Simulation summary

formula  system  theory  remark  largest displacement of O from its ideal site [Å]
(111)-oriented SrTiO3/SrHfO3 perovskite superlattice  P21/c symmetry, alternating blocks of 1 and 1 cation planes, mechanically free  r2SCAN+rVV10  not checked against measurements  0.31
perovskite SrTiO3 with 4 Sr replaced by Ba in a supercell of 8 formula units  one quasi-random cell, (001) film at -2% biaxial strain, space group P42mc  r2SCAN+rVV10  not checked against measurements; for one orientation of the dopants  0.08
perovskite BaTiO3 with 2 Y for Ba and 1 Ba vacancy in 8 formula units  lowest arrangement found, stress-free, space group P4mm  r2SCAN+rVV10  not checked against measurements; functionals give different forms of the perovskite cell  0.43
perovskite CaTiO3 with 5 Hf for Ti in 8 formula units  one quasi-random cell, stress-free, space group P1  r2SCAN+rVV10  not checked against measurements  0.67